Sn3Te2 (0 1 0) surface [No. 11], film thickness 8.1 Å
functional: DFT (PBE)
surface formation energy: 0.19 J m⁻²

eta-TiNi3 (0001) surface, film thickness 18.5 Å
functional: PET-OMat-S (machine-learned potential)
surface formation energy: 2.07 J m⁻²

CoNiSi4 [C2/m], (100) surface, 6.2 Å film
functional: optB88-vdW
remark: doubtful: it includes the strain energy of another functional's geometry
surface formation energy: 1.40 J m⁻²

ordered Hf0.5Zr0.5O2 (1 0 0) surface [No. 4], film thickness 5.1 Å
functional: DFT (PBEsol)
remark: doubtful: it includes the strain energy of another functional's geometry
surface formation energy: 1.53 J m⁻²

CaMg [Cmmm], (100) surface, 7.8 Å film
functional: MACE-MPA-0 (machine-learned potential)
surface formation energy: 0.57 J m⁻²

KF [Fm-3m], (110) surface, 9.4 Å film
functional: DFT (PBEsol)
surface formation energy: 0.43 J m⁻²

Cu3In2AlO6 [C2/m], (100) surface, 14.1 Å film
functional: SCAN
remark: doubtful: it includes the strain energy of another functional's geometry
surface formation energy: 2.00 J m⁻²

perovskite magnesium metagermanate (1 0 0) surface, film thickness 7.7 Å
functional: SevenNet-0 (machine-learned potential)
surface formation energy: 1.16 J m⁻²